DFT results

Q: What does AM05 give for the layered perovskite NaLaTiO4 (100) surface (thickness t = 5.6 Å) (remark: doubtful: it includes the strain energy of another functional's geometry)?
A: The surface formation energy is 0.98 J m⁻².